Crystal; Space group; Case; Functional; Electron affinity χ [eV]; lab value
KBH4; P4_2/nmc; (100) face, 11.6 Å thin film; DFT-LDA; 1.39; -
Ge5Si; P2_1/m; (010) face, 8.0-Å-thick slab passivated with hydrogen; optB88-vdW; 2.98; -
Al2GeS; I-42d; (110) face, 9.9 Å thin film; rSCAN; 4.55; -
HfO2; Pmn2_1; (100) face, 3.4 Å thin film; HSE06 hybrid DFT; 2.59; HfO2 (phase not stated): electron affinity 2.7 eV